Computed values

r²SCAN+D3(BJ)-ATM gives SrCaHf3O8 [Cm] (remark: doubtful: it includes the strain energy of another functional's geometry) a Ca2Hf3O8–Sr2Hf3O8 mixing energy (C2/m endmembers as reference) of 4.559 meV/atom.